## MgO (Fm-3m)
PBE+D3 results
remark: doubtful: it includes the strain energy of another functional's geometry
formation energy: -2.79 eV per atom
experiment: formation enthalpy = -601.7 kJ/mol (NaCl type, 298 K)

## InGa₃Te₄ (#121)
r2SCAN results
formation energy: -0.24 eV per atom

## FeTaO₄ (iron orthotantalate) (#63)
PBE results
formation energy: -2.00 eV per atom

## NiZnInSb (#156)
SevenNet-0 (machine-learned potential) results
formation energy: -0.18 eV per atom

## Hf₃WAl₂C₂ (#156)
PET-OMat-S (machine-learned potential) results
formation energy: -0.58 eV per atom

## In₂AlP₂Sb (#107)
rev-vdW-DF2 results
remark: doubtful: it includes the strain energy of another functional's geometry
formation energy: -0.01 eV per atom

## CsK₃Pd₂Cl₈ (#69)
PET-OMAD-S (machine-learned potential) results
formation energy: -1.42 eV per atom

## MnP-type nickel monogermanide
PBE results
formation energy: -0.26 eV per atom

## Mg₂ZnCd₃SSe₅ (#156)
PET-OMAD-S (machine-learned potential) results
formation energy: -0.79 eV per atom

## RuNiAl₆ (#187)
PET-OMat-S (machine-learned potential) results
formation energy: -0.43 eV per atom

## InAlGa₃Sb₅ (#6)
r2SCAN results
remark: doubtful: it includes the strain energy of another functional's geometry
formation energy: -0.22 eV per atom

## vacancy-ordered double perovskite Cs2PtBr6 (Fm-3m)
PBEsol results
formation energy: -1.22 eV per atom

## ZnO (zinc(II) oxide) (#216)
PBEsol results
formation energy: -1.48 eV per atom
experiment: ZnO (hexagonal, P63mc): formation enthalpy = -350.5 kJ/mol (298 K)

## CdGeSn₄S₃Se₃ (#10)
SCAN results
remark: doubtful: it includes the strain energy of another functional's geometry
formation energy: -0.36 eV per atom

## Pt₂Si₃ (#194)
PBE results
remark: doubtful: it includes the strain energy of another functional's geometry
formation energy: -0.51 eV per atom

## WMoN₂ (#156)
PBEsol results
formation energy: -0.25 eV per atom

## WMoTe₄ (#51), ultrathin sheet, 1-layer-thick film
r2SCAN results
remark: doubtful: it includes the strain energy of another functional's geometry
formation energy: -0.17 eV per atom

## ScIn3O6 (R3)
PBE results
remark: doubtful: it includes the strain energy of another functional's geometry
formation energy: -2.00 eV per atom

## InGa₅P₃Sb₃ (#8)
WC results
formation energy: -0.19 eV per atom

## BiSb₃TeSe₅, ultrathin sheet
PBEsol results
formation energy: -0.22 eV per atom

## TaVN2 (Amm2)
r2SCAN results
formation energy: -1.33 eV per atom

## H4MgZnO4 (C2/m)
PBE+D4 results
formation energy: -1.51 eV per atom

## Mg₃La (#225)
PET-OMAD-S (machine-learned potential) results
formation energy: -0.08 eV per atom
experiment: formation enthalpy = -53.6 kJ/mol

## spinel cadmium aluminum sulfide
PBEsol results
formation energy: -1.01 eV per atom

## RuNi (#123)
PBE results
formation energy: 0.16 eV per atom

## InGa₂Al₂AsP₄ (#8)
r2SCAN results
remark: doubtful: it includes the strain energy of another functional's geometry
formation energy: -0.55 eV per atom

## BiSbSeTe₂ (#160), ultrathin sheet, 1-layer-thick film
SevenNet-l3i5+D3(BJ) (machine-learned potential) results
formation energy: -0.18 eV per atom

## In₄Ga₄SbAs₃Bi₄ (#160)
PBE+D3 results
remark: doubtful: it includes the strain energy of another functional's geometry
formation energy: -0.03 eV per atom

## Hg₂ZnTe₃ (#9)
PET-MAD-S 1.6 (machine-learned potential) results
formation energy: -0.34 eV per atom

## MoAsF (R3m)
r2SCAN results
remark: doubtful: it includes the strain energy of another functional's geometry
formation energy: -0.99 eV per atom

## W₂Ta (#164)
r2SCAN results
remark: doubtful: it includes the strain energy of another functional's geometry
formation energy: -0.07 eV per atom

## MgZr₂O₅ (#63)
PBE results
remark: doubtful: it includes the strain energy of another functional's geometry
formation energy: -3.20 eV per atom